Computed values

We ran DFT-r2SCAN on BaHfF6 [Fm-3m] and found that its centroid of the occupied Ba p-projected density of states is -7.88 eV.